Simulation summary

| Crystal | System | Method | Remark | Distance from C to its nearest bonded H neighbour [angstrom] | Maximum bond distance r_max(C–H) [angstrom] | Bond distance R(C–N) [angstrom] | Δz above the uppermost heavy atom of the adsorbate-free surface [angstrom] |
|---|---|---|---|---|---|---|---|
| bare NiSi(010), in the setting Pnma, whose b is the shortest axis | C atom (bonded to 3 H and N; one of 4 alike) of intact adsorbed W(NtBu)2(NMe2)2, coverage 0.44 per nm² | r²SCAN+rVV10 | the thin slab distorts; the surface is metastable, as it has a lower form; partly dissociated, with a bond stretched by over 18% | 1.09 | 1.10 | 1.46 | 2.4 |